Simulation summary

Within LDA, Mn4Fe2GaSn (Pmmm) (remark: doubtful: it includes the strain energy of another functional's geometry) is found to have an E_f of 0.13 eV per atom.
FeOSe (P2₁/c) (-1.2% (100) biaxial strain) was studied in PBEsol+DMFT, where its largest long-lived d-shell local moment in the paramagnetic state equals 0.096 μ_B and its largest unscreened (instantaneous) d-shell local moment equals 1.341 μ_B.
Within MS1, CePt₂Zn₃ (P6/mmm) is found to have an electronic DOS in a window of about ±0.2 eV centered on the Fermi energy of 1.013 states/eV per atom, a spin polarization near the Fermi level of 59.24 % and a maximum site-projected spin moment of 0.718 μ_B.
CoPtNi2Si4 (Pm) (-2% uniaxial strain along [100]) was studied in PET-OMat-S (machine-learned potential), where its energy relative to the unstrained structure equals 2.635 meV/atom and its stress along the uniaxial loading direction (positive for tension) equals -3.364 GPa.
Within HSE06, Nb2GaC (R-3m) is found to have an average volume per atom of 14.5 Å3/atom.
S₈Se₂Sn₄Ti (C2/m) was studied in r2SCAN+D3(BJ), where its E_f equals -0.71 eV per atom.
Ag₇Ir (Fm3̄m) (at 3 gigapascals) was studied in r2SCAN+rVV10, where its electronic DOS in a window of about ±0.2 eV centered on the Fermi energy equals 0.366 states/eV per atom.
AlGa₆PSb₆ (Imm2) (-1% (001) biaxial strain) was studied in PBEsol (remark: doubtful: the gap is so narrow that the bands may be inverted), where its direction-averaged hole mass mh (harmonic mean) equals 0.180 m_e.
Within HSE06, BaClPPb (R3m) is found to have a calculated direct band gap of 1.935 eV.
Within PBEsol+D3, C₄N₅Se₃ (P1̄) (at 4.5 gigapascals) is found to have an electronic DOS in a window of about ±0.4 eV centered on the Fermi energy of 0.154 states/eV per atom.
Within r2SCAN, Al₂MnNi₃ (P3̄m1) is found to have an electronic DOS in a window of about ±0.4 eV centered on the Fermi energy of 0.511 states/eV per atom, a spin polarization near the Fermi level of -24.41 % and a maximum site-projected spin moment of 3.715 μ_B.
PdSi (F4̄3m) was studied in PBEsol, where its electronic DOS in a window of about ±0.2 eV centered on the Fermi energy equals 0.431 states/eV per atom, its average Fermi velocity equals 9.890 10⁵ m/s and its ΔE relative to Pnma equals 603.9 meV/atom.